Computed values

r2SCAN predicts that CaRh$_{4}$Th in F$\bar{4}$3m has a theoretical density of 10.52 g/cm3, a decomposition energy (negative if stable) of -10 meV per atom, a cohesive energy of 5.64 eV atom⁻¹ and a DOS at E$_{F}$ of 0.51 per eV per atom.

r2SCAN predicts that Mn$_{2}$RuSi in F$\bar{4}$3m has a theoretical density of 7.81 g/cm3, a decomposition energy (negative if stable) of 58 meV per atom, a cohesive energy of 4.72 eV atom⁻¹ and a DOS at E$_{F}$ of 0.56 per eV per atom.

r2SCAN predicts that ErPt$_{2}$Si$_{2}$ in I4/mmm has a theoretical density of 12.08 g/cm3, a decomposition energy (negative if stable) of 67 meV per atom and a DOS at E$_{F}$ of 0.52 per eV per atom.

r2SCAN predicts that Rb2NiAuO4 in Amm2 has a theoretical density of 4.93 g/cm3, a decomposition energy (negative if stable) of 19 meV per atom and a cohesive energy of 3.71 eV atom⁻¹.

PBEsol predicts that TiV$_{7}$ in R$\bar{3}$m has a theoretical density of 6.29 g/cm3, a decomposition energy (negative if stable) of 37 meV per atom and a DOS at E$_{F}$ of 1.56 per eV per atom.

r2SCAN predicts that IrO$_{32}$Sn$_{8}$W$_{7}$ in P1 has a theoretical density of 7.55 g/cm3, a decomposition energy (negative if stable) of 131 meV per atom and a cohesive energy of 5.64 eV atom⁻¹.

r2SCAN gives Cu$_{2}$Hf$_{3}$Mo in Cmmm a theoretical density of 12.17 g/cm3, a decomposition energy (negative if stable) of 54 meV per atom, a cohesive energy of 5.53 eV atom⁻¹ and a DOS at E$_{F}$ of 0.73 per eV per atom.

r2SCAN+rVV10 predicts that Ca$_{8}$LiMn$_{15}$Sb$_{16}$ in Cm has a theoretical density of 4.96 g/cm3, a decomposition energy (negative if stable) of 4 meV per atom, a cohesive energy of 3.54 eV atom⁻¹ and a DOS at E$_{F}$ of 0.13 per eV per atom.

r2SCAN gives SrMg2Ag in Cmcm a theoretical density of 3.74 g/cm3, a decomposition energy (negative if stable) of -5 meV per atom and a DOS at E$_{F}$ of 0.52 per eV per atom.

r2SCAN gives ClMo$_{3}$S$_{3}$ in R$\bar{3}$ a theoretical density of 5.08 g/cm3, a decomposition energy (negative if stable) of 11 meV per atom, a cohesive energy of 4.73 eV atom⁻¹ and a DOS at E$_{F}$ of 0.58 per eV per atom.

r2SCAN gives MgN$_{2}$Ta in R$\bar{3}$m a theoretical density of 9.34 g/cm3, a decomposition energy (negative if stable) of 95 meV per atom, a cohesive energy of 6.08 eV atom⁻¹ and a DOS at E$_{F}$ of 0.25 per eV per atom.

r2SCAN gives WB in I41/amd a theoretical density of 11.10 g/cm3, a cohesive energy of 6.24 eV atom⁻¹ and a DOS at E$_{F}$ of 0.47 per eV per atom. As measured, WB (tetragonal, I41/amd) has a cohesive energy of 7.73 eV per atom (atomization energy from thermochemical data at 298 K). As measured, WB (δ, tetragonal, I41/amd) has a density of 15.74 g/cm³ (theoretical density).

r2SCAN predicts that CdHfN$_{2}$ in P3m1 has a theoretical density of 9.71 g/cm3, a decomposition energy (negative if stable) of 129 meV per atom and a cohesive energy of 5.22 eV atom⁻¹.

PBEsol predicts that Sc3AlN2 in P63/mmc has a theoretical density of 3.69 g/cm3, a decomposition energy (negative if stable) of 34 meV per atom and a DOS at E$_{F}$ of 0.37 per eV per atom.

vdW-DF-cx predicts that GST-124 in R3m has a theoretical density of 6.47 g/cm3 and a decomposition energy (negative if stable) of 12 meV per atom. Experiment gives GeSb2Te4 (stable, layered, R-3m) a density of 6.467 g/cm³ (calculated from lattice parameters).

r2SCAN predicts that Al$_{3}$Nb$_{2}$Pt in P6$_{3}$/mmc has a theoretical density of 8.21 g/cm3, a decomposition energy (negative if stable) of -100 meV per atom, a cohesive energy of 5.65 eV atom⁻¹ and a DOS at E$_{F}$ of 0.22 per eV per atom.

r2SCAN+rVV10 gives Ag2CdSiSe4 in I-42m a theoretical density of 5.52 g/cm3, a decomposition energy (negative if stable) of 30 meV per atom and a cohesive energy of 3.32 eV atom⁻¹.

r2SCAN predicts that Mg$_{3}$O$_{6}$W in R$\bar{3}$ has a theoretical density of 5.38 g/cm3, a decomposition energy (negative if stable) of 33 meV per atom and a cohesive energy of 5.76 eV atom⁻¹.

r2SCAN+rVV10 gives GeSe$_{2}$Sr in P2$_{1}$/c a theoretical density of 4.82 g/cm3, a decomposition energy (negative if stable) of 48 meV per atom and a cohesive energy of 4.14 eV atom⁻¹.

r2SCAN predicts that Be$_{2}$GeN$_{4}$Si in I$\bar{4}$ has a theoretical density of 4.15 g/cm3, a decomposition energy (negative if stable) of 7 meV per atom and a cohesive energy of 5.49 eV atom⁻¹.

r2SCAN+rVV10 gives Ga$_{3}$S$_{2}$Se$_{2}$ in C2/m a theoretical density of 5.25 g/cm3, a decomposition energy (negative if stable) of 180 meV per atom, a cohesive energy of 3.50 eV atom⁻¹ and a DOS at E$_{F}$ of 0.17 per eV per atom.

r2SCAN gives Mg$_{8}$PPd$_{40}$Sb$_{7}$ in I4/mmm a theoretical density of 9.51 g/cm3, a decomposition energy (negative if stable) of 9 meV per atom, a cohesive energy of 4.06 eV atom⁻¹ and a DOS at E$_{F}$ of 0.25 per eV per atom.

r2SCAN gives Ni2VGa in I4/mmm a theoretical density of 8.29 g/cm3, a cohesive energy of 4.51 eV atom⁻¹ and a DOS at E$_{F}$ of 0.54 per eV per atom.

r2SCAN predicts that Mg$_{2}$Rh$_{3}$Si in R$\bar{3}$m has a theoretical density of 7.00 g/cm3, a decomposition energy (negative if stable) of 166 meV per atom, a cohesive energy of 4.67 eV atom⁻¹ and a DOS at E$_{F}$ of 0.60 per eV per atom.

r2SCAN predicts that FeRh$_{4}$Si$_{2}$ in Pnma has a theoretical density of 9.49 g/cm3, a decomposition energy (negative if stable) of 99 meV per atom, a cohesive energy of 5.69 eV atom⁻¹ and a DOS at E$_{F}$ of 0.52 per eV per atom.

r2SCAN gives BiMoO$_{22}$Sr$_{4}$V$_{6}$ in P1 a theoretical density of 4.60 g/cm3, a decomposition energy (negative if stable) of 33 meV per atom and a cohesive energy of 5.84 eV atom⁻¹.

r2SCAN predicts that AlNO$_{2}$Zn$_{2}$ in Cmc2$_{1}$ has a theoretical density of 5.00 g/cm3, a decomposition energy (negative if stable) of 10 meV per atom and a cohesive energy of 4.53 eV atom⁻¹.

r2SCAN gives Nb$_{6}$PdRh in Pm$\bar{3}$ a theoretical density of 9.25 g/cm3, a decomposition energy (negative if stable) of 13 meV per atom, a cohesive energy of 6.23 eV atom⁻¹ and a DOS at E$_{F}$ of 0.82 per eV per atom.

r2SCAN+rVV10 gives Zr3Tc2In in P-3m1 a theoretical density of 8.58 g/cm3, a decomposition energy (negative if stable) of 48 meV per atom, a cohesive energy of 6.06 eV atom⁻¹ and a DOS at E$_{F}$ of 0.45 per eV per atom.

r2SCAN+rVV10 predicts that AsOYZn in P4/nmm has a theoretical density of 6.00 g/cm3, a decomposition energy (negative if stable) of -39 meV per atom and a cohesive energy of 5.05 eV atom⁻¹.

r2SCAN gives CuPbSm in P6$_{3}$mc a theoretical density of 10.01 g/cm3, a decomposition energy (negative if stable) of 25 meV per atom and a DOS at E$_{F}$ of 0.13 per eV per atom.

r2SCAN+rVV10 gives Zn2TeS in Cm a theoretical density of 5.14 g/cm3, a decomposition energy (negative if stable) of 49 meV per atom and a cohesive energy of 2.92 eV atom⁻¹.